Li5Br4F (R-3m) by HSE06+BSE → binding energy of the lowest direct exciton 0.554 eV, energy of the lowest bright exciton 5.120 eV, refractive index at 589 nm with excitons 1.940
Sc3NiCu2 (P4/mmm) by PET-OMat-S (machine-learned potential) → bulk modulus 93 GPa